DFT results

compound & space group & functional & result \\
\hline
SrAu2Sn2 & C2/m & r2SCAN & V/N 26 Å3/atom \\
K2HoWO4(PO4) & Ibca, no. 73 & r2SCAN & electric field gradient (EFG) V_zz at phosphorus nuclei 1.84 ×10²¹ V/m²; η_Q(P) 0.11 \\